First-principles data

1. free-standing HfO<sub>2</sub> slab (parent phase: monoclinic P21/c, orientation: (-101), cation layers: 8), 2 F in place of one O, substitution density 2 per 35 Å² on each surface: r2SCAN+rVV10 (remark: not checked against measurements) cation sublattice layer spacing L1–L2 (L1 at the surface, both faces averaged) 1.974 Å, cation sublattice layer spacing L2–L3 (L1 at the surface, both faces averaged) 1.986 Å, cation sublattice layer spacing L3–L4 (L1 at the surface, both faces averaged) 1.970 Å, cation sublattice layer spacing L4–L5 (L1 at the surface, both faces averaged) 1.978 Å